bixbyite In2O3 (Ia-3), Al on In's site next to Mo on In's site, charge +2, spin 1/2, on the In site with 6 O at a mean 2.18 Å and the In site with 6 O at a mean 2.19 Å, about C1 symmetry, nucleus: In with 6 O at 2.11 to 2.28 Å, 3.38 Å from the atom with the most spin
functional: HSE06
remark: the isotropic part lacks core polarization
smallest-magnitude principal component of the indium-115 hyperfine interaction: 210 MHz
indium-115 hyperfine tensor eigenvalue with the second-largest absolute value: 210 MHz
largest-magnitude principal value of the ¹¹⁵In hyperfine tensor: 226 MHz